Calculated properties

Ni5Pu in P6/mmm was studied in DFT (PBEsol) (remark: doubtful), where its near-Fermi-level density of states (DOS, window half-width ≈ 0.2 eV) equals 2.207 states/eV per atom and its degree of spin polarisation around EF equals 81.27 %.